Calculations on Br at the Σ3 (111)[1-10] symmetric tilt grain boundary of bcc Mo (substituting on the most open Mo site, one solute atom per 0.69 nm²) with r2SCAN (remark: this method missed its lab check) yield an E_seg vs. substitutional solute in bulk Mo (E_seg < 0: segregation favored) of -1.45 eV.